Calculated properties

Crystal	Case	Functional	Remark	Adsorption free energy in the harmonic approximation at 200 °C and 10 Pa [eV]	Adsorption free energy in the harmonic approximation at 300 °C and 10 Pa [eV]	Adsorption free energy in the harmonic approximation at 400 °C and 10 Pa [eV]
Al(Me-amd)(CH3)2 adsorbed on Al/Cu-terminated θ-CuAl2(101)	Me-amd: N,N'-dimethylacetamidinate	r2SCAN+rVV10//rev-vdW-DF2	the same calculation in rev-vdW-DF2 missed its lab check on binding energies	-0.06	0.25	0.56